According to OFR2, ordered MgSb1.5As0.5 (space group C2) has an E_f of -0.24 eV per atom.
According to DFT-PBEsol, RbCs2Br3F6 (space group C2/m) has an E_f of -1.85 eV per atom.
According to rVV10, TiMoP (space group Pmmn) (remark: doubtful: it includes the strain energy of another functional's geometry) has an E_f of -0.62 eV per atom.
At the rVV10 level, CaAs2 (space group P21/m) (remark: doubtful: it includes the strain energy of another functional's geometry) shows an E_f of -0.72 eV per atom.
According to PET-MAD-S 1.6 (machine-learned potential), Al2VNb (space group I4/mmm) has an E_f of -0.28 eV per atom.
According to DFT-PBEsol, SrP (space group P-6m2) has an E_f of -1.02 eV per atom.
At the DFT-PBEsol level, SrCa3S4 (space group P4/mmm) shows an E_f of -2.18 eV per atom.
At the DFT-r2SCAN level, CsBeAs (space group P4/nmm) shows an E_f of -0.42 eV per atom.
At the r2SCAN+SOC level, Mg2SnRb2Te4 (space group C2/m) shows an E_f of -0.98 eV per atom.
At the DFT-PBEsol level, ordered Ca0.5Ba0.5TiO3 (space group Amm2) shows an E_f of -3.24 eV per atom.
At the SOGGA level, Pd7Ga (space group Fm-3m) shows an E_f of -0.26 eV per atom.
At the PET-OMAD-S (machine-learned potential) level, Mo2AsP (space group Pmc21) shows an E_f of -0.45 eV per atom.
According to WC, Ba2TlNaBr6 (space group R3) has an E_f of -1.99 eV per atom.
According to DFT-HSE06, Ti2SeS (space group Imma) (remark: doubtful: it relaxed to a cell whose proportions differ from the given one's by over 8%) has an E_f of -1.32 eV per atom.
According to DFT-PBEsol, Al5InP3Sb3 (space group P3m1) has an E_f of -0.22 eV per atom.
At the MS-B86bl level, InZrSc2 (space group Pmmm) shows an E_f of -0.24 eV per atom.
At the DFT-r2SCAN level, W3VCN3 (space group Pmm2) shows an E_f of -0.54 eV per atom.
At the DFT-r2SCAN level, Ga6InN5As2 (space group R3m) shows an E_f of -0.30 eV per atom.
At the MACE-MPA-0 (machine-learned potential) level, Ga2Pd2Ge (space group P-3m1) shows an E_f of -0.42 eV per atom.
At the DFT-HSE06 level, BiSr4Te2Br (space group I4/mmm) shows an E_f of -1.76 eV per atom.
According to rev-vdW-DF2, ordered Zn2Ta0.5Nb0.5N3 (space group Cm) has an E_f of -0.56 eV per atom.
At the TM level, ZrIrAuIn (space group F-43m) shows an E_f of -0.46 eV per atom.
According to DFT-HSE06, Pt2Hf2Mg (space group Immm) (remark: doubtful: it includes the strain energy of another functional's geometry) has an E_f of -0.92 eV per atom.
At the DFT-PBEsol level, CsTlCu2Br4 (space group I222) shows an E_f of -0.84 eV per atom.